Simulation summary

Ac1 O4 V1 (I4$_1$/amd), temperature: 1200; PET-MAD corrected by r2SCAN, by classical dynamics at 300 K; linear thermal expansion coefficient at room temperature from molecular dynamics with a DFT-corrected potential: 4.0 ×10⁻⁶ K⁻¹
Cu1 Lu1 O8 W2 (P$\bar{1}$), temperature: 1200; PET-MAD corrected by r2SCAN, by classical dynamics at 300 K; linear thermal expansion coefficient at room temperature from molecular dynamics with a DFT-corrected potential: 2.2 ×10⁻⁶ K⁻¹